- orthorhombic Os2Mn2YLaP4 (C222): DFT-PBEsol mean atomic volume 15.4 Å^3/atom
- La6P4TeSe (C2/m): DFT (LDA) mean atomic volume 27.4 Å^3/atom